Computed values

Q: What does DFT-r2SCAN give for WZrN2 (P-6, No. 174)?
A: The lattice constant a is 5.273 Å, the lattice constant c is 5.863 Å, the density is 10.69 g/cm³ and the mean distance to the nearest neighbour is 2.102 Å.